{"compound": "AgY2Se", "space_group": "Cmcm", "method": "r2SCAN", "calculated E_g [eV]": 0.00}
{"compound": "NiCu3", "space_group": "P-6m2", "system": "(11-20) surface, 6.2 Å film", "method": "PBEsol", "net magnetic moment μ [μB/atom]": 0.06}
{"compound": "Ni3Pt4", "space_group": "R3", "system": "neutral v_Ni defect, calculated in a cell of 28 atoms", "method": "PBEsol+DMFT", "max. long-lived d moment (PM state) [μ_B]": 0.402, "maximum equal-time d-shell moment [μ_B]": 1.066}
{"compound": "AgLaOSe", "space_group": "P4/nmm", "system": "neutral v_Se defect, 32-atom supercell, elemental reference states", "method": "r2SCAN-L", "remark": "doubtful: it includes the strain energy of another functional's geometry", "formation energy [eV]": 2.25}